C7H8O3 [P21/c]
functional: r²SCAN+rVV10
closest H–O contact distance: 1.01 Å
closest C–H contact distance: 1.08 Å
closest C–O contact distance: 1.23 Å

CaZnOSe [Cmc21]
functional: r2SCAN
3d-projected electron count per Zn site in the occupied bands: 9.9
occupied Zn 3d band center relative to the valence band maximum: -5.75 eV
2p-projected electron count per O site in the occupied bands: 5.4
occupied O 2p band center relative to the valence band maximum: -2.74 eV
4p-projected electron count per Se site in the occupied bands: 5.3
occupied Se 4p band center relative to the valence band maximum: -1.84 eV